Formula & Space group & Functional & Result \\
\hline
Cs$_{2}$Au$_{2}$Si & C2/c & DFT (r2SCAN) & ΔE$_{f}$ -0.20 eV atom⁻¹ \\
Sr$_{2}$RuGa$_{6}$ & P$\bar{3}$m1 & DFT (r2SCAN) & Ru 4d orbital occupancy per atom 7.6; Ru 4d-band center vs. E$_{F}$ (occupied states) -1.95 eV; Ga 4s orbital occupancy per atom 1.2; Ga 4s-band center vs. E$_{F}$ (occupied states) -6.00 eV; Ga 4p orbital occupancy per atom 2.2; Ga 4p-band center vs. E$_{F}$ (occupied states) -2.87 eV \\
RbLiP2O6 & Fdd2 & DFT (r2SCAN) & energy spacing of the two uppermost valence bands 0.00 eV \\
Dy$_{6}$FeTe$_{2}$ & P$\bar{6}$2m & r2SCAN+rVV10 & ρ × λ (worst axis) 68.7 ×10⁻¹⁶ Ω m²; current spin polarisation P -30 % \\
Sc$_{2}$PtAl & P4/mmm & DFT (r2SCAN) & CIELAB lightness L* 77; a* (CIELAB colour) 0.00; colour coordinate b* 5; chroma C* 5 \\
Rb$_{2}$TiBr$_{5}$Cl & I4mm & r2SCAN+rVV10 & ΔE$_{f}$ -1.79 eV atom⁻¹ \\
ZrNbO$_{4}$ & P2$_{1}$/c & DFT (r2SCAN) & ΔE$_{f}$ -3.17 eV atom⁻¹ \\
K4PbF6 & R-3c & DFT (r2SCAN) & volume per atom 19.3 Å³ per atom \\